Simulation summary

[r2SCAN meta-GGA] amorphous 1:3:6 indium-gallium-zinc oxide, 21 Ga atoms, undefected host, quenched structure no. 5 (remark: not checked against measurements; a learned potential made the glass): mean initial-state Ga 1s binding-energy shift (of the 15 bonded to 4 O, relative to the mean of all) = 0.06 eV, mean initial-state Ga 1s binding-energy shift (of the 6 bonded to 5 O, relative to the mean of all) = -0.15 eV